Simulation summary

HSE06 run on Sb2Se2Te, 2D slab, in-plane strain εxx = εyy = -1.6% (remark: doubtful) finished: electron affinity = 4.28 eV
HSE06@PBE run on SnSiO4 in Cmmm, (010) surface, 16.1 Å film finished: electron affinity = 5.22 eV
PBEsol run on α-Sn in Fd-3m, no. 227, (111) face, film thickness: 3.8 Å, termination: H finished: electron affinity = 4.28 eV
PBEsol run on scandium oxide Sc2O3 in C2/m, no. 12, (100) face, 11.3 Å thick finished: electron affinity = 2.81 eV